## SnO2 (P42/mnm) with Se on 4.17% of the Sn sites (1.1×10²¹ cm⁻³), periodic array of neutral dopants, at the undoped r2SCAN lattice, no spin-orbit coupling
HSE06 on r2SCAN geometries results
remark: not checked against measurements
host-core-aligned shift of the valence band maximum (VBM) with doping: 0.006 eV
valence-band-edge spectral weight after doping: 100 %
Se contribution to the valence band maximum: 0.0 %

## 2H-WS2 (P63/mmc) substitutionally doped with iodine to 7.7×10²⁰ cm⁻³ (2.08% of the sulfur sites), bulk layered crystal, periodic array of neutral dopants, at the undoped r2SCAN+rVV10 lattice, no spin-orbit coupling
r2SCAN on r2SCAN+rVV10 geometries results
remark: not checked against measurements; its carriers are neither clearly free nor bound
host-core-aligned shift of the valence band maximum (VBM) with doping: -0.020 eV
valence-band-edge spectral weight after doping: 99 %
I contribution to the valence band maximum: 0.2 %
doping-induced conduction band edge shift (aligned at the host cores): -0.102 eV
band-unfolding weight of the CBM state: 92 %
I contribution to the conduction band minimum: 2.5 %

## F-43m phase of AlP with Zn-for-Al substitution at 6.25% of the Al positions (doping level 1.5×10²¹ cm⁻³), periodic array of neutral dopants, at the undoped r2SCAN lattice, no spin-orbit coupling
LAK on r2SCAN geometries results
remark: not checked against measurements
host-core-aligned shift of the valence band maximum (VBM) with doping: 0.205 eV
valence-band-edge spectral weight after doping: 88 %
Zn contribution to the valence band maximum: 6.0 %
doping-induced conduction band edge shift (aligned at the host cores): 0.131 eV
band-unfolding weight of the CBM state: 98 %
Zn contribution to the conduction band minimum: 2.5 %

## ZnSe (F-43m) with Li on 3.12% of the Zn sites (6.9×10²⁰ cm⁻³), periodic array of neutral dopants, at the undoped r2SCAN lattice, no spin-orbit coupling
LAK on r2SCAN geometries results
remark: not checked against measurements
host-core-aligned shift of the valence band maximum (VBM) with doping: 0.050 eV
valence-band-edge spectral weight after doping: 98 %
Li contribution to the valence band maximum: 0.4 %
doping-induced conduction band edge shift (aligned at the host cores): 0.101 eV
band-unfolding weight of the CBM state: 97 %
Li contribution to the conduction band minimum: 0.2 %

## fluorine-doped 2H-WS2 (P63/mmc) at a doping concentration of 2.3×10²¹ cm⁻³ (6.25% of S sites), bulk layered crystal, periodic array of neutral dopants, at the undoped r2SCAN+rVV10 lattice, site symmetry m, no spin-orbit coupling
HSE06 on r2SCAN+rVV10 geometries results
remark: not checked against measurements; another form is close in energy, and other methods may prefer it
host-core-aligned shift of the valence band maximum (VBM) with doping: -0.049 eV
valence-band-edge spectral weight after doping: 95 %
F contribution to the valence band maximum: 0.6 %
Ev(minority spin) − Ev(majority spin): 0.054 eV
doping-induced conduction band edge shift (aligned at the host cores): -0.010 eV
band-unfolding weight of the CBM state: 67 %

## P6_3mc InN with a substitutional C_In concentration of 8.9×10²⁰ cm⁻³ (2.78% of In sites), periodic array of neutral dopants, at the undoped r2SCAN lattice, site symmetry m, no spin-orbit coupling
r2SCAN results
remark: not checked against measurements
host-core-aligned shift of the valence band maximum (VBM) with doping: -0.035 eV
valence-band-edge spectral weight after doping: 74 %
C contribution to the valence band maximum: 0.1 %

## substitutionally Al-doped MgZnO2 (Pmc21), Al_Zn on 3.12% of the Zn sites, 6.6×10²⁰ cm⁻³, ordered alloy, periodic array of neutral dopants, at the undoped r2SCAN lattice, no spin-orbit coupling
r2SCAN results
remark: not checked against measurements
host-core-aligned shift of the valence band maximum (VBM) with doping: -0.005 eV
valence-band-edge spectral weight after doping: 92 %
Al contribution to the valence band maximum: 0.0 %
doping-induced conduction band edge shift (aligned at the host cores): -0.032 eV
band-unfolding weight of the CBM state: 100 %
Al contribution to the conduction band minimum: 0.6 %

## rutile GeO2 (P42/mnm) with a 1.04% Cl fraction on the O sublattice (7.5×10²⁰ cm⁻³), periodic array of neutral dopants, at the undoped r2SCAN lattice, no spin-orbit coupling
LAK on r2SCAN geometries results
remark: not checked against measurements
host-core-aligned shift of the valence band maximum (VBM) with doping: -0.016 eV
valence-band-edge spectral weight after doping: 98 %
Cl contribution to the valence band maximum: 0.6 %
doping-induced conduction band edge shift (aligned at the host cores): -0.021 eV
band-unfolding weight of the CBM state: 99 %
Cl contribution to the conduction band minimum: 0.7 %

## bulk GaSb (F-43m) in which 3.12% of the gallium sites are occupied by cadmium (impurity density 5.5×10²⁰ cm⁻³), periodic array of neutral dopants, at the undoped r2SCAN+rVV10 lattice, no spin-orbit coupling
TASK on r2SCAN geometries results
remark: not checked against measurements
host-core-aligned shift of the valence band maximum (VBM) with doping: 0.101 eV
valence-band-edge spectral weight after doping: 96 %
Cd contribution to the valence band maximum: 1.8 %
doping-induced conduction band edge shift (aligned at the host cores): 0.075 eV
band-unfolding weight of the CBM state: 95 %
Cd contribution to the conduction band minimum: 0.2 %

## P63mc phase of GaN incorporating 1.2×10²¹ Bi atoms per cm³ in place of 2.78% of its N atoms, periodic array of neutral dopants, at the undoped r2SCAN lattice, no spin-orbit coupling
r2SCAN results
remark: not checked against measurements
host-core-aligned shift of the valence band maximum (VBM) with doping: -0.146 eV
valence-band-edge spectral weight after doping: 79 %
Bi contribution to the valence band maximum: 1.0 %
doping-induced conduction band edge shift (aligned at the host cores): 0.014 eV
band-unfolding weight of the CBM state: 92 %
Bi contribution to the conduction band minimum: 0.8 %

## wurtzite CdS, space group P6₃mc (No. 186), doped with Br at 2.78% of the S sites (5.5×10^20 cm^-3), periodic array of neutral dopants, at the undoped r2SCAN+rVV10 lattice, no spin-orbit coupling
HSE06 on r2SCAN geometries results
remark: not checked against measurements
host-core-aligned shift of the valence band maximum (VBM) with doping: -0.030 eV
valence-band-edge spectral weight after doping: 95 %
Br contribution to the valence band maximum: 0.4 %
doping-induced conduction band edge shift (aligned at the host cores): -0.101 eV
band-unfolding weight of the CBM state: 100 %
Br contribution to the conduction band minimum: 0.8 %

## 2H-CdS (P6₃mc) doped with I at 6.25% of the S sites (1.2×10²¹ I per cm³), periodic array of neutral dopants, at the undoped r2SCAN+rVV10 lattice, no spin-orbit coupling
LAK on r2SCAN geometries results
remark: not checked against measurements
host-core-aligned shift of the valence band maximum (VBM) with doping: -0.033 eV
valence-band-edge spectral weight after doping: 90 %
I contribution to the valence band maximum: 1.3 %
doping-induced conduction band edge shift (aligned at the host cores): -0.043 eV
band-unfolding weight of the CBM state: 96 %
I contribution to the conduction band minimum: 1.4 %

## InGaZnO4:P (R3m, 11.1% substitution on the In site, [P] = 1.4×10²¹ cm⁻³), crystal with Ga and Zn in separate layers, periodic array of neutral dopants, at the undoped r2SCAN lattice, site symmetry m, no spin-orbit coupling
HSE06 on r2SCAN geometries results
remark: not checked against measurements; another form is close in energy, and other methods may prefer it
host-core-aligned shift of the valence band maximum (VBM) with doping: 0.036 eV
valence-band-edge spectral weight after doping: 54 %
P contribution to the valence band maximum: 0.0 %

## bulk GaP (F-43m) in which 1.56% of the phosphorus sites are occupied by tellurium (impurity density 3.9×10²⁰ cm⁻³), periodic array of neutral dopants, at the undoped r2SCAN lattice, no spin-orbit coupling
r2SCAN results
remark: not checked against measurements
host-core-aligned shift of the valence band maximum (VBM) with doping: -0.016 eV
valence-band-edge spectral weight after doping: 99 %
Te contribution to the valence band maximum: 1.5 %
doping-induced conduction band edge shift (aligned at the host cores): -0.038 eV
band-unfolding weight of the CBM state: 97 %
Te contribution to the conduction band minimum: 1.6 %

## InN (P63mc) with Si on 2.78% of the In sites (8.9×10²⁰ cm⁻³), periodic array of neutral dopants, at the undoped r2SCAN lattice, no spin-orbit coupling
TASK on r2SCAN geometries results
remark: not checked against measurements
host-core-aligned shift of the valence band maximum (VBM) with doping: -0.033 eV
valence-band-edge spectral weight after doping: 89 %
Si contribution to the valence band maximum: 0.1 %
doping-induced conduction band edge shift (aligned at the host cores): -0.070 eV
band-unfolding weight of the CBM state: 99 %
Si contribution to the conduction band minimum: 0.9 %

## In2O3 (Ia-3) with Hf on 1.56% of the In sites (4.8×10²⁰ cm⁻³), periodic array of neutral dopants, site beside 6 O, at the undoped r2SCAN lattice, site symmetry 2, no spin-orbit coupling
TASK on r2SCAN geometries results
remark: not checked against measurements; another form is close in energy, and other methods may prefer it
host-core-aligned shift of the valence band maximum (VBM) with doping: -0.023 eV
valence-band-edge spectral weight after doping: 96 %
Hf contribution to the valence band maximum: 0.0 %
doping-induced conduction band edge shift (aligned at the host cores): -0.002 eV
band-unfolding weight of the CBM state: 99 %
Hf contribution to the conduction band minimum: 0.4 %

## InGaZnO4:Tl (R3m) at a doping concentration of 7.7×10²⁰ cm⁻³ (6.25% of Zn replaced), crystal with Ga and Zn in separate layers, periodic array of neutral dopants, at the undoped r2SCAN lattice, no spin-orbit coupling
LAK on r2SCAN geometries results
remark: not checked against measurements
host-core-aligned shift of the valence band maximum (VBM) with doping: -0.050 eV
valence-band-edge spectral weight after doping: 94 %
Tl contribution to the valence band maximum: 0.3 %
doping-induced conduction band edge shift (aligned at the host cores): -0.189 eV
band-unfolding weight of the CBM state: 92 %
Tl contribution to the conduction band minimum: 8.3 %

## 2H-WSe2 (P63/mmc) with F on 2.08% of the Se sites (6.7×10²⁰ cm⁻³), bulk layered crystal, periodic array of neutral dopants, at the undoped r2SCAN+rVV10 lattice, site symmetry m, no spin-orbit coupling
LAK on r2SCAN+rVV10 geometries results
remark: not checked against measurements; another form is close in energy, and other methods may prefer it
host-core-aligned shift of the valence band maximum (VBM) with doping: -0.007 eV
valence-band-edge spectral weight after doping: 98 %
F contribution to the valence band maximum: 0.2 %
Ev(minority spin) − Ev(majority spin): 0.019 eV
doping-induced conduction band edge shift (aligned at the host cores): 0.008 eV
band-unfolding weight of the CBM state: 94 %

## bulk InP (F-43m) in which 3.12% of the phosphorus sites are occupied by nitrogen (impurity density 6.1×10²⁰ cm⁻³), periodic array of neutral dopants, at the undoped r2SCAN+rVV10 lattice, no spin-orbit coupling
TASK on r2SCAN geometries results
remark: not checked against measurements
host-core-aligned shift of the valence band maximum (VBM) with doping: -0.028 eV
valence-band-edge spectral weight after doping: 97 %
N contribution to the valence band maximum: 1.5 %
doping-induced conduction band edge shift (aligned at the host cores): -0.523 eV
band-unfolding weight of the CBM state: 61 %
N contribution to the conduction band minimum: 6.0 %

## cubic BN (F-43m) with a 6.25% Si fraction on the B sublattice (5.3×10²¹ cm⁻³), periodic array of neutral dopants, at the undoped r2SCAN lattice, no spin-orbit coupling
r2SCAN results
remark: not checked against measurements
host-core-aligned shift of the valence band maximum (VBM) with doping: -0.203 eV
valence-band-edge spectral weight after doping: 99 %
Si contribution to the valence band maximum: 1.3 %
doping-induced conduction band edge shift (aligned at the host cores): -0.508 eV
band-unfolding weight of the CBM state: 98 %
Si contribution to the conduction band minimum: 14 %

## InGaZnO4:Sb (R3m, 11.1% substitution on the Zn site, [Sb] = 1.4×10²¹ cm⁻³), crystal with Ga and Zn in separate layers, periodic array of neutral dopants, at the undoped r2SCAN lattice, site symmetry m, no spin-orbit coupling
HSE06 on r2SCAN geometries results
remark: not checked against measurements; another form is close in energy, and other methods may prefer it
host-core-aligned shift of the valence band maximum (VBM) with doping: -0.150 eV
valence-band-edge spectral weight after doping: 73 %
Sb contribution to the valence band maximum: 0.2 %
doping-induced conduction band edge shift (aligned at the host cores): 0.336 eV
band-unfolding weight of the CBM state: 66 %
Sb contribution to the conduction band minimum: 11 %

## bulk ZnSe (F-43m) in which 3.12% of the selenium sites are occupied by bromine (impurity density 6.9×10²⁰ cm⁻³), periodic array of neutral dopants, at the undoped r2SCAN lattice, no spin-orbit coupling
TASK on r2SCAN geometries results
remark: not checked against measurements
host-core-aligned shift of the valence band maximum (VBM) with doping: -0.069 eV
valence-band-edge spectral weight after doping: 97 %
Br contribution to the valence band maximum: 0.7 %
doping-induced conduction band edge shift (aligned at the host cores): -0.095 eV
band-unfolding weight of the CBM state: 99 %
Br contribution to the conduction band minimum: 1.1 %

## P-4m2 InAlP2 doped with 6.8×10^20 cm^-3 O on P sites (3.12% substitution), ordered alloy, periodic array of neutral dopants, at the undoped r2SCAN lattice, no spin-orbit coupling
LAK on r2SCAN geometries results
remark: not checked against measurements
host-core-aligned shift of the valence band maximum (VBM) with doping: -0.049 eV
valence-band-edge spectral weight after doping: 91 %
O contribution to the valence band maximum: 0.7 %
Ev(minority spin) − Ev(majority spin): 0.012 eV
doping-induced conduction band edge shift (aligned at the host cores): 0.080 eV
band-unfolding weight of the CBM state: 86 %

## substitutionally Al-doped MgZnO2 (Pmc21), Al_Mg on 3.12% of the Mg sites, 6.6×10²⁰ cm⁻³, ordered alloy, periodic array of neutral dopants, at the undoped r2SCAN lattice, no spin-orbit coupling
TASK on r2SCAN geometries results
remark: not checked against measurements
host-core-aligned shift of the valence band maximum (VBM) with doping: -0.014 eV
valence-band-edge spectral weight after doping: 95 %
Al contribution to the valence band maximum: 0.0 %
doping-induced conduction band edge shift (aligned at the host cores): -0.096 eV
band-unfolding weight of the CBM state: 99 %
Al contribution to the conduction band minimum: 0.6 %